{"compound": "tetragonal ScGeMoO₆", "space_group": "P4₂nm", "method": "r2SCAN+U", "high-frequency edge of the phonon DOS [cm^-1]": 819, "DOS-weighted average phonon frequency ωav [cm^-1]": 399, "Debye temperature from the first moment of the phonon density of states [K]": 766, "widest phononic band gap [cm^-1]": 0, "ZPE [meV/atom]": 74.3, "mass-specific isochoric heat capacity at 298 K [J/(g K)]": 0.528}